Calculated properties

lithium phosphide (Li3P) in Fm-3m
functional: DFT (LDA)
depth of absorption at 30.4 nm by TDDFT: 693.6 nm
depth of absorption at 58.4 nm by TDDFT: 66.3 nm
reflectance at 30.4 nm by TDDFT: 0.04 %
reflectance at 58.4 nm by TDDFT: 2.7 %
depth of absorption at 30.4 nm over that at 58.4 nm: 10.5

PbGeO3 in R-3
functional: DD-r²SCANH with spin-orbit coupling
computed band gap: 4.93 eV
lab value: PbGeO3 (phase not stated): optical gap 3.94 eV (powder, nanostructure, flower-like microstructures of nanorods 100-300 nm wide, optical absorption edge)